DFT results

Q: What does hybrid DFT (HSE06) give for Ga4Al2As5P in C222 (remark: doubtful: it includes the strain energy of another functional's geometry)?
A: The energy of mixing from Ga2AlP3 and Ga2AlAs3 in the I-4m2 structure is 6.669 meV/atom.